Simulation summary

orthorhombic SiC (Imm2), at 8 GPa by r2SCAN -> lattice constant a 3.033 Å, lattice constant b 5.580 Å, lattice constant c 5.131 Å, density 3.067 g/cm³, mean distance to the nearest neighbour 1.731 Å, shortest distance from Si to its first shell of neighbours 1.856 Å; vs lab value: SiC (4H, P63mc) at ambient pressure: density 3.21 g/cm³
HfNF (R-3m) by PET-MAD-S 1.6 (machine-learned potential) -> volume 11.5 Å³ per atom
Ga2AlP2As (Imm2) by LMBJ -> theoretical smallest direct gap 2.567 eV
tetragonal yttrium titanium niobium germanide Y2TiNbGe2 (P-4m2), at the lattice parameters of Sc2TiNbGe2 by r2SCAN -> resistivity times mean free path, ρλ (in the basal plane) 15.44 10⁻¹⁶ Ω m², resistivity times mean free path, ρλ (along c) 48.02 10⁻¹⁶ Ω m²
HfVSe2Te2 (P-6m2), on the lattice of HfMoSe2Te2 by r2SCAN+rVV10 -> magnetic moment 0.19 μB per atom
cubic manganese iron silicide Mn2FeSi (F-43m) by r2SCAN (remark: not the ground state; doubtful: the run may have ended in a false, metastable or unconverged electronic or spin state) -> volume 12.0 Å³ per atom
tetragonal intermetallic TaMo7 (I4/mmm) by PET-OMat-S (machine-learned potential) (remark: without LO-TO splitting) -> highest zone-center phonon 244 cm⁻¹
monoclinic intermetallic NiAl5 (C2/m) by EAM (force field) -> volume 15.8 Å³ per atom
SrZn2GaSi (I4mm) by r2SCAN -> resistivity from phonons at 300 K (in the basal plane) 13.10 μΩ cm, resistivity from phonons at 300 K (along c) 28.61 μΩ cm, electron-phonon coupling constant λ 0.368, electrons' mean free path at 300 K 12.51 nm
orthorhombic molybdenum manganese iridium silicide MoMnIrSi (Imm2) by vdW-DF-C09 -> magnetic moment 0.55 μB per atom
tetragonal CaGe2Al2 (P4/nmm) by BEEF-vdW -> theoretical band gap 0.00 eV
orthorhombic intermetallic WAg2 (Immm) by EAM (force field) -> volume 17.4 Å³ per atom
hexagonal titanium gold arsenide Ti6AuAs2 (P-62m) by r2SCAN -> phonon-limited resistivity at 300 K 50.1 μΩ cm
monoclinic lead selenide Pb5Se7 (C2/m) by PBEsol -> elastic Debye temperature 120.4 K
monoclinic ordered Sr0.5Ca0.5O2 (P2/c) by mTASK -> theoretical band gap 5.18 eV
monoclinic ordered Sc0.5In0.5N (Cm) by MS1 -> formation energy -0.80 eV per atom
tetragonal ordered Mg0.5Zn0.5O (P-4m2), (001) plane strained biaxially by -3% by MS2 -> energy relative to the unstrained cell 7.036 meV/atom, mean in-plane stress, positive in tension -3.229 GPa
rhombohedral intermetallic Ir2Cu2Pd (R-3m) by HSE03 -> theoretical band gap 0.00 eV
monoclinic ScTeSe (Cm) by SG4 -> volume 23.0 Å³ per atom
orthorhombic barium lithium aluminum sulfide BaLi2AlS4 (I222) by HSE06 -> formation energy -1.38 eV per atom
monoclinic intermetallic AuAg2 (C2/m), (001) plane strained biaxially by -0.75% by CHGNet 0.3.0 (machine-learned potential) -> lowest optical phonon at the zone centre (negative if imaginary) 41.44 cm⁻¹
tetragonal intermetallic MoCoAl5 (P4/mmm) by PET-OMat-S (machine-learned potential) -> volume 15.0 Å³ per atom
CrCdAlF6 (P312) by DD-RSH-CAM -> largest spin moment on one atom 2.932 μB
rhombohedral magnesium mercury oxide Mg6HgO7 (R-3m) by TASK -> electron effective mass 1.03 electron masses
tetragonal RuCs2ClBr5 (I4mm) by r2SCAN (remark: without LO-TO splitting) -> highest zone-center phonon 303 cm⁻¹
orthorhombic intermetallic BaMgAu2Zn (F222) by PBEsol -> lattice constant a 6.125 Å, lattice constant b 6.149 Å, lattice constant c 12.27 Å, density 8.925 g/cm³, mean distance to the nearest neighbour 2.840 Å, mean distance from Mg to its 4 nearest neighbours 2.701 Å
rhombohedral Cd2Sn2SSe3 (R3m) by TASK -> hole mass (harmonic mean over directions) 0.449 m_e
InNiF6 (R-3), +1.5% uniaxial strain along [0001] by r2SCAN (remark: doubtful: two programs disagree under PBEsol) -> lattice constant a 5.036 Å
Rb2AcLaSe4 (P2/m) by PBEsol -> static dielectric constant 12.3
monoclinic strontium calcium zirconium nitride Sr2CaZr3N6 (C2/m) by MS2 (remark: doubtful: it includes the strain energy of another functional's geometry) -> formation energy -1.49 eV per atom
tetragonal niobium palladium germanide NbPdGe (I4mm) by SevenNet-l3i5 (machine-learned potential) (remark: doubtful: it relaxed to a cell whose proportions differ from the given one's by over 8%) -> elastic constant C44 46.64 GPa, Poisson's ratio (Hill average) 0.434, longitudinal speed of sound in a polycrystal 4.643 km/s, transverse speed of sound in a polycrystal 1.581 km/s, elastic Debye temperature 211.6 K
ZrPtGe2 (P4/nmm) by LDA -> density of states within about 0.2 eV of the Fermi level 0.477 states/eV per atom